First-principles data

Compound & Space group & Case & Functional & Density of states within about 0.2 eV of the Fermi level [states/eV per atom] & Spin polarisation near the Fermi level [%] & Largest spin moment on one atom [μB] \\
\hline
MnGa2SiO6 & P-6m2, hexagonal & at 3 gigapascals & PBEsol & 0.187 & -0.76 & 3.756 \\